First-principles data

compound	space group	functional	result	measured
orthorhombic PtSiSb	Pbca	QSGW with the vertex	vertex-corrected QSGW band gap 0.25 eV; lowest direct QP bandgap (QSGW incl. vertex correction) 0.44 eV	-
monoclinic Ag2CdSiSeS3	Cm	QSGW with the vertex	vertex-corrected QSGW band gap 2.30 eV; lowest direct QP bandgap (QSGW incl. vertex correction) 2.44 eV	-
rocksalt calcium sulfide	-	QSGW with the vertex	vertex-corrected QSGW band gap 4.50 eV; lowest direct QP bandgap (QSGW incl. vertex correction) 5.45 eV	band gap = 4.4 eV, smallest direct gap = 5.34 eV (NaCl type, single crystal, 2 K, direct gap at X point)
monoclinic Ba2ZnSi2O7	C2/c	QSGW with the vertex	vertex-corrected QSGW band gap 8.09 eV; lowest direct QP bandgap (QSGW incl. vertex correction) 8.20 eV	-
MgAl10O16	R3m	QSGW with the vertex	vertex-corrected QSGW band gap 9.12 eV	-
CaTiGeO5	C2/c	QSGW with the vertex	vertex-corrected QSGW band gap 5.65 eV; lowest direct QP bandgap (QSGW incl. vertex correction) 5.70 eV	-
cubic TaRhSn	F-43m	QSGW with the vertex	vertex-corrected QSGW band gap 1.29 eV; lowest direct QP bandgap (QSGW incl. vertex correction) 1.66 eV	-